trigonal CrNbCN (space group P3m1, no. 156) | MACE-MPA-0 (machine-learned potential) (remark: without LO-TO splitting) | highest-frequency Γ mode without LO–TO splitting: 479 cm^-1
orthorhombic Zn₂CdMg₂S₅ (space group Imm2, no. 44) | PBEsol (remark: without LO-TO splitting) | highest-frequency Γ mode without LO–TO splitting: 391 cm^-1
cubic Cd₂KRbF₆ (space group Fm3̄m, no. 225) | vdW-DF2 (remark: without LO-TO splitting) | highest-frequency Γ mode without LO–TO splitting: 483 cm^-1
trigonal MoHgNSb (space group P3m1, no. 156) | MACE-MPA-0 (machine-learned potential) (remark: without LO-TO splitting) | highest-frequency Γ mode without LO–TO splitting: 941 cm^-1
TiCo (space group Pm-3m), -1.5% biaxial strain in the (001) plane | r2SCAN (remark: without LO-TO splitting) | highest-frequency Γ mode without LO–TO splitting: 253 cm^-1
trigonal TlKCl₂ (space group P3̄m1, no. 164) | PET-MAD-S 1.6 (machine-learned potential) (remark: without LO-TO splitting) | highest-frequency Γ mode without LO–TO splitting: 151 cm^-1
tetragonal HfSrO₃ (space group P4/mbm, no. 127) | PET-OMAD-S (machine-learned potential) (remark: without LO-TO splitting) | highest-frequency Γ mode without LO–TO splitting: 777 cm^-1
MgKF₃ fluoroperovskite | PBE (remark: without LO-TO splitting) | highest-frequency Γ mode without LO–TO splitting: 429 cm^-1 [measured: highest zone-centre phonon = 498 cm⁻¹ (cubic perovskite, highest of three infrared-active f1u modes, infrared absorption)]
tetragonal ordered Ta₀.₅Nb₀.₅C (space group P4/mmm, no. 123), ε_[110] = +0.75%, uniaxial | r2SCAN (remark: without LO-TO splitting) | highest-frequency Γ mode without LO–TO splitting: 604 cm^-1
rhombohedral CSi₃ (space group R3m, no. 160) | PET-OMat-S (machine-learned potential) (remark: without LO-TO splitting) | highest-frequency Γ mode without LO–TO splitting: 717 cm^-1
monoclinic PtCo₃GeSi₃ (space group Pm, no. 6) | MACE-MPA-0 (machine-learned potential) (remark: without LO-TO splitting) | highest-frequency Γ mode without LO–TO splitting: 389 cm^-1
orthorhombic PbSn₂Si₅ (space group Cmm2, no. 35) | PET-OMAD-S (machine-learned potential) (remark: without LO-TO splitting) | highest-frequency Γ mode without LO–TO splitting: 425 cm^-1